Calculated properties

compound & case & functional & remark & result \\
\hline
wurtzite AlN & defect pair of Ge substituting for Al and Ti substituting for Al, charge -2, atom: Ge with 3 N at 1.99 to 2.10 Å and 1 Ti at 2.40 Å, part of the defect & r2SCAN ΔSCF & such values missed their lab check & core-level Ge 2p binding-energy shift (relative to Ge on Al's site at charge +1) -3.52 eV; initial-state part of the Ge 2p shift (relative to Ge on Al's site at charge +1) -3.02 eV; final-state (screening) part of the Ge 2p shift (relative to Ge on Al's site at charge +1) -0.50 eV \\
Si0.5Ge0.5 grown pseudomorphically on Si(001) & Ge atom (bonded to 3 Si at 2.39 to 2.59 Å and 1 Ge at 2.51 Å; 2.1 Å from the defect's centre; 2.1 Å into the Si0.5Ge0.5 from the interface) at a Ge vacancy (charge -2; 0.7 Å into the Si0.5Ge0.5 from the interface) in a stack & r2SCAN ΔSCF on HSE06 geometries & atoms' shifts narrowly missed their lab check; one small model of the interface & core-level Ge 2p binding-energy shift (relative to the same atom without the defect) -0.78 eV \\
GeO2/Ge(001) interface & Ge atom (bonded to 3 O at 1.88 to 1.92 Å; 1.6 Å from the defect's centre; 5.1 Å into the amorphous GeO2 from the interface) at an O vacancy (charge 0; 4.9 Å into the amorphous GeO2 from the interface) in a stack & PBEsol ΔSCF on HSE06 geometries & atoms' shifts narrowly missed their lab check; one small model of the interface; atoms move off their sites; includes this model's interface dipole & core-level Ge 2p binding-energy shift (relative to the mean line inside the Ge without the defect) -0.03 eV; initial-state part of the Ge 2p shift (relative to the mean line inside the Ge without the defect) -1.85 eV; final-state (screening) part of the Ge 2p shift (relative to the mean line inside the Ge without the defect) 1.82 eV \\
Al2O3/Ge(001) interface & Ge atom (bonded to 1 N at 1.92 Å and 3 Ge at 2.49 to 2.57 Å; bonded to the added N; 1.8 Å into the Ge from the interface) at a Ge dangling bond (backed by three Ge) with N in place of the Ge (charge -2; 1.2 Å into the Ge from the interface) in a stack & r2SCAN ΔSCF on HSE06 geometries & atoms' shifts narrowly missed their lab check; one small model of the interface & core-level Ge 2p binding-energy shift (relative to the same atom without the defect) -0.35 eV \\